First-principles data

Task: estimate the r2SCAN meta-GGA result for Al on Ge's site next to Sb on Ge's site in diamond-cubic Ge (Fd-3m) (in its lowest form at each charge).
Answer: lowest eigenvalue of the elastic dipole tensor in charge state 0 (positive for lattice expansion) 5.7 eV, median of the three elastic dipole tensor eigenvalues for the defect with charge 0 (positive when the crystal tends to expand) 6.3 eV and largest principal value of the elastic dipole tensor in charge state 0 (positive for lattice expansion) 6.3 eV

Task: estimate the HSE06 hybrid DFT result for the (P(Si) + V(Zr)) complex in zircon (ZrSiO₄) (charge-state-specific ground-state geometry) (remark: not checked against measurements).
Answer: lowest diagonal component of the elastic dipole tensor in its principal axes, for charge state -1 and a Fermi level at the valence band edge (positive if it swells the crystal) -2.7 eV, median eigenvalue of Pij for q = -1 and EF = Ev (positive = lattice expansion) 7.7 eV and highest principal component of the elastic dipole tensor, P_max (charge state -1, Fermi level at the valence band maximum, positive for expansion of the host) 13.7 eV

Q: What does HSE06 hybrid DFT give for the (As(N) + Cd(Ga)) complex in GaN (charge-state-specific ground-state geometry) (remark: not checked against measurements)?
A: The lowest diagonal component of the elastic dipole tensor in its principal axes, for charge state +1 and a Fermi level at the valence band edge (positive if it swells the crystal) is 14.4 eV, the median eigenvalue of Pij for q = +1 and EF = Ev (positive = lattice expansion) is 36.6 eV and the highest principal component of the elastic dipole tensor, P_max (charge state +1, Fermi level at the valence band maximum, positive for expansion of the host) is 36.6 eV.

Q: What does DD-r2SCAN give for a complex of a F-for-C substitution and a vanadium-for-Si substitution in 4H-SiC (charge-state-specific ground-state geometry) (remark: not checked against measurements)?
A: The lowest eigenvalue of the elastic dipole tensor in charge state 0 (positive for lattice expansion) is -1.3 eV, the median of the three elastic dipole tensor eigenvalues for the defect with charge 0 (positive when the crystal tends to expand) is 12.0 eV and the largest principal value of the elastic dipole tensor in charge state 0 (positive for lattice expansion) is 30.2 eV.

Q: What does r2SCAN meta-GGA give for the (Be(Al) + Hᵢ) complex in AlN (charge-state-specific ground-state geometry) (remark: the pair may not be bound; not checked against measurements)?
A: The lowest diagonal component of the elastic dipole tensor in its principal axes, for charge state -2 and a Fermi level at the valence band edge (positive if it swells the crystal) is -8.1 eV, the median eigenvalue of Pij for q = -2 and EF = Ev (positive = lattice expansion) is 6.0 eV and the highest principal component of the elastic dipole tensor, P_max (charge state -2, Fermi level at the valence band maximum, positive for expansion of the host) is 6.4 eV.

Q: What does DD-r2SCAN give for the Agᵢ defect in alpha-Al₂O₃ (R3̄c) (charge-state-specific ground-state geometry) (remark: the supercell may bias an open shell's anisotropy; not checked against measurements)?
A: The lowest diagonal component of the elastic dipole tensor in its principal axes, for charge state +2 and a Fermi level at the valence band edge (positive if it swells the crystal) is 19.1 eV, the median eigenvalue of Pij for q = +2 and EF = Ev (positive = lattice expansion) is 22.8 eV and the highest principal component of the elastic dipole tensor, P_max (charge state +2, Fermi level at the valence band maximum, positive for expansion of the host) is 52.2 eV.

Q: What does DD-r2SCAN give for the (Ta(Hf) + Hᵢ) complex in ordered Hf₀.₅Zr₀.₅O₂ (Pc) (alloy with ordered site occupancies, energetically preferred defect structure taken separately for each charge) (remark: the supercell may bias an open shell's anisotropy; not checked against measurements)?
A: The lowest diagonal component of the elastic dipole tensor in its principal axes, for charge state -1 and a Fermi level at the valence band edge (positive if it swells the crystal) is -3.1 eV, the median eigenvalue of Pij for q = -1 and EF = Ev (positive = lattice expansion) is 0.6 eV and the highest principal component of the elastic dipole tensor, P_max (charge state -1, Fermi level at the valence band maximum, positive for expansion of the host) is 10.7 eV.

Q: What does r2SCAN meta-GGA give for the (C(O) + Y(Hf)) complex in o-HfO₂ (Pca2₁) (charge-state-specific ground-state geometry) (remark: the supercell may bias an open shell's anisotropy; not checked against measurements)?
A: The lowest eigenvalue of the elastic dipole tensor in charge state 0 (positive for lattice expansion) is 0.3 eV, the median of the three elastic dipole tensor eigenvalues for the defect with charge 0 (positive when the crystal tends to expand) is 16.6 eV and the largest principal value of the elastic dipole tensor in charge state 0 (positive for lattice expansion) is 24.1 eV.

Task: estimate the DD-r2SCAN result for the Mn(Al) defect in AlAs (charge-state-specific ground-state geometry) (remark: not checked against measurements).
Answer: lowest eigenvalue of the elastic dipole tensor in charge state 0 (positive for lattice expansion) -2.6 eV, median of the three elastic dipole tensor eigenvalues for the defect with charge 0 (positive when the crystal tends to expand) 4.0 eV and largest principal value of the elastic dipole tensor in charge state 0 (positive for lattice expansion) 4.0 eV

Task: estimate the DFT (PBEsol) result for interstitial Mo in BN (F-43m) (in the lowest form on its migration path) (remark: a rival form or path lies close; not checked against measurements).
Answer: lowest diagonal component of the elastic dipole tensor in its principal axes, for charge state +2 and a Fermi level at the valence band edge (positive if it swells the crystal) 25.5 eV, median eigenvalue of Pij for q = +2 and EF = Ev (positive = lattice expansion) 39.9 eV and highest principal component of the elastic dipole tensor, P_max (charge state +2, Fermi level at the valence band maximum, positive for expansion of the host) 109.2 eV

Q: What does HSE06 hybrid DFT give for the (F(O) + Mg(Si)) complex in quartz (SiO₂) (P3₂21) (charge-state-specific ground-state geometry) (remark: the supercell may bias an open shell's anisotropy; not checked against measurements)?
A: The lowest eigenvalue of the elastic dipole tensor in charge state 0 (positive for lattice expansion) is -0.3 eV, the median of the three elastic dipole tensor eigenvalues for the defect with charge 0 (positive when the crystal tends to expand) is 2.5 eV and the largest principal value of the elastic dipole tensor in charge state 0 (positive for lattice expansion) is 8.8 eV.

Q: What does HSEsol give for the (Al(Si) + B(Si)) complex in hafnon (HfSiO₄) (charge-state-specific ground-state geometry) (remark: the pair may not be bound; not checked against measurements)?
A: The lowest diagonal component of the elastic dipole tensor in its principal axes, for charge state -2 and a Fermi level at the valence band edge (positive if it swells the crystal) is -2.2 eV, the median eigenvalue of Pij for q = -2 and EF = Ev (positive = lattice expansion) is -2.0 eV and the highest principal component of the elastic dipole tensor, P_max (charge state -2, Fermi level at the valence band maximum, positive for expansion of the host) is 1.1 eV.

Task: estimate the r2SCAN meta-GGA result for the (N(O) + Ta(Zr)) complex in monoclinic ZrO₂ (charge-state-specific ground-state geometry) (remark: the pair may not be bound; the supercell may bias an open shell's anisotropy; not checked against measurements).
Answer: lowest diagonal component of the elastic dipole tensor in its principal axes, for charge state +3 and a Fermi level at the valence band edge (positive if it swells the crystal) -5.7 eV, median eigenvalue of Pij for q = +3 and EF = Ev (positive = lattice expansion) -1.2 eV and highest principal component of the elastic dipole tensor, P_max (charge state +3, Fermi level at the valence band maximum, positive for expansion of the host) 7.4 eV

Task: estimate the r2SCAN meta-GGA result for Cd on Ge's site in rutile GeO2 (P42/mnm) (in its lowest form at each charge) (remark: the supercell may bias an open shell's anisotropy; not checked against measurements).
Answer: lowest diagonal component of the elastic dipole tensor in its principal axes, for charge state -1 and a Fermi level at the valence band edge (positive if it swells the crystal) 13.8 eV, median eigenvalue of Pij for q = -1 and EF = Ev (positive = lattice expansion) 23.2 eV and highest principal component of the elastic dipole tensor, P_max (charge state -1, Fermi level at the valence band maximum, positive for expansion of the host) 26.6 eV

Q: What does DFT (PBEsol) give for interstitial C in zinc-blende InP (F-43m) (in the lowest form on its migration path) (remark: a rival form or path lies close; the same calculation in r2SCAN missed its lab check)?
A: The lowest diagonal component of the elastic dipole tensor in its principal axes, for charge state +2 and a Fermi level at the valence band edge (positive if it swells the crystal) is 7.8 eV, the median eigenvalue of Pij for q = +2 and EF = Ev (positive = lattice expansion) is 9.3 eV and the highest principal component of the elastic dipole tensor, P_max (charge state +2, Fermi level at the valence band maximum, positive for expansion of the host) is 9.3 eV.

Q: What does r2SCAN meta-GGA give for the Pdᵢ defect in ZnO (ground-state configuration along the migration path) (remark: a rival form or path lies close; the supercell may bias an open shell's anisotropy; not checked against measurements)?
A: The lowest diagonal component of the elastic dipole tensor in its principal axes, for charge state +1 and a Fermi level at the valence band edge (positive if it swells the crystal) is 16.4 eV, the median eigenvalue of Pij for q = +1 and EF = Ev (positive = lattice expansion) is 17.0 eV and the highest principal component of the elastic dipole tensor, P_max (charge state +1, Fermi level at the valence band maximum, positive for expansion of the host) is 20.3 eV.

Task: estimate the HSE06 hybrid DFT result for the (Hf(In) + N(O)) complex in c-In₂O₃ (charge-state-specific ground-state geometry) (remark: not checked against measurements).
Answer: lowest eigenvalue of the elastic dipole tensor in charge state 0 (positive for lattice expansion) -0.1 eV, median of the three elastic dipole tensor eigenvalues for the defect with charge 0 (positive when the crystal tends to expand) 0.5 eV and largest principal value of the elastic dipole tensor in charge state 0 (positive for lattice expansion) 1.5 eV

Task: estimate the r2SCAN meta-GGA result for the (Ga(Mg) + Sc(Mg)) complex in MgO (charge-state-specific ground-state geometry) (remark: not checked against measurements).
Answer: lowest eigenvalue of the elastic dipole tensor in charge state 0 (positive for lattice expansion) 10.5 eV, median of the three elastic dipole tensor eigenvalues for the defect with charge 0 (positive when the crystal tends to expand) 15.4 eV and largest principal value of the elastic dipole tensor in charge state 0 (positive for lattice expansion) 20.1 eV

Task: estimate the HSE06 hybrid DFT result for the (Zn(Si) + Fᵢ) complex in Si (charge-state-specific ground-state geometry) (remark: the spin is unsure).
Answer: lowest diagonal component of the elastic dipole tensor in its principal axes, for charge state +1 and a Fermi level at the valence band edge (positive if it swells the crystal) 6.2 eV, median eigenvalue of Pij for q = +1 and EF = Ev (positive = lattice expansion) 6.2 eV and highest principal component of the elastic dipole tensor, P_max (charge state +1, Fermi level at the valence band maximum, positive for expansion of the host) 17.9 eV

Task: estimate the DD-r2SCAN result for the (Ge(La) + Ge(La)) complex in hexagonal La₂O₃ (charge-state-specific ground-state geometry) (remark: not checked against measurements).
Answer: lowest diagonal component of the elastic dipole tensor in its principal axes, for charge state -2 and a Fermi level at the valence band edge (positive if it swells the crystal) 1.1 eV, median eigenvalue of Pij for q = -2 and EF = Ev (positive = lattice expansion) 8.0 eV and highest principal component of the elastic dipole tensor, P_max (charge state -2, Fermi level at the valence band maximum, positive for expansion of the host) 14.3 eV

Task: estimate the r2SCAN meta-GGA result for the Tiᵢ defect in cubic Y₂O₃ (ground-state configuration along the migration path) (remark: the supercell may bias an open shell's anisotropy; not checked against measurements).
Answer: lowest diagonal component of the elastic dipole tensor in its principal axes, for charge state +2 and a Fermi level at the valence band edge (positive if it swells the crystal) 6.6 eV, median eigenvalue of Pij for q = +2 and EF = Ev (positive = lattice expansion) 6.6 eV and highest principal component of the elastic dipole tensor, P_max (charge state +2, Fermi level at the valence band maximum, positive for expansion of the host) 12.3 eV

Task: estimate the HSEsol result for the (As(B) + As(B)) complex in cubic BAs (charge-state-specific ground-state geometry) (remark: not checked against measurements).
Answer: lowest eigenvalue of the elastic dipole tensor in charge state 0 (positive for lattice expansion) 21.6 eV, median of the three elastic dipole tensor eigenvalues for the defect with charge 0 (positive when the crystal tends to expand) 31.2 eV and largest principal value of the elastic dipole tensor in charge state 0 (positive for lattice expansion) 37.9 eV

Task: estimate the HSE06 hybrid DFT result for F on O's site next to Zr on Sc's site in cubic Sc2O3 (Ia-3) (in its lowest form at each charge) (remark: not checked against measurements).
Answer: lowest eigenvalue of the elastic dipole tensor in charge state 0 (positive for lattice expansion) 6.3 eV, median of the three elastic dipole tensor eigenvalues for the defect with charge 0 (positive when the crystal tends to expand) 8.7 eV and largest principal value of the elastic dipole tensor in charge state 0 (positive for lattice expansion) 9.8 eV

Q: What does r2SCAN meta-GGA give for the Os(Ga) defect in CuAu-I ordered In₀.₅Ga₀.₅As (alloy with ordered site occupancies, energetically preferred defect structure taken separately for each charge) (remark: not checked against measurements)?
A: The lowest diagonal component of the elastic dipole tensor in its principal axes, for charge state +1 and a Fermi level at the valence band edge (positive if it swells the crystal) is -2.1 eV, the median eigenvalue of Pij for q = +1 and EF = Ev (positive = lattice expansion) is 0.1 eV and the highest principal component of the elastic dipole tensor, P_max (charge state +1, Fermi level at the valence band maximum, positive for expansion of the host) is 0.1 eV.